First-principles data

Ti₂Hf, film, in (100) orientation,, slab thickness ca. 7 Å, Miller indices {111} in the underlying cubic lattice, Ta substitution at the outermost Ti positions
functional: DFT (r2SCAN)
work function φ: 4.55 eV